Computed values

SrVSbO6 in P-31c, no. 163 | r²SCAN | calculated minimum direct band gap 2.17 eV | calculated fundamental gap including spin–orbit effects 2.11 eV
half-Heusler ScRhTe | r²SCAN + SOC | band gap E_g including spin-orbit coupling (r2SCAN) 0.77 eV
C9H10Br3NO in P-1 | r²SCAN+rVV10 | electron occupation of the 2p subshell per carbon atom 2.6 | occupied C 2p band centre relative to the VBM -4.77 eV | electron occupation of the 1s subshell per hydrogen atom 0.7 | occupied H 1s band centre relative to the VBM -5.09 eV | electron occupation of the 2p subshell per oxygen atom 4.7 | occupied O 2p band centre relative to the VBM -3.60 eV
Cu4Mg2V6O21 in P1 | r²SCAN+U | calculated electronic band gap 1.94 eV
IrO2 (iridium oxide) in P42/mnm, no. 136 | HSE06 | calculated fundamental gap including spin–orbit effects 0.00 eV [experiment: band gap 0 eV (rutile, metallic, no gap)]
K2Pd(IO3)6 in R-3, no. 148 | r²SCAN | energy above the ground-state hull 0.0 meV atom⁻¹ | cohesive energy per atom 2.96 eV atom⁻¹ | ρ 4.93 g/cm^3 | formation enthalpy with spin-orbit coupling -0.564 eV atom⁻¹
CaNiAs in I41md, no. 109 | r²SCAN | partial DOS of Ca 3d states at E_F per eV and Ca atom 0.19 | partial DOS of Ni 3d states at E_F per eV and Ni atom 0.68 | partial DOS of As 4s states at E_F per eV and As atom 0.016 | partial DOS of As 4p states at E_F per eV and As atom 0.43
La2Pt4In3Ge in P-4m2, no. 115 | r²SCAN | interband imaginary permittivity ε″ at 3 eV 8.4 | interband imaginary permittivity ε″ at 5 eV 7.6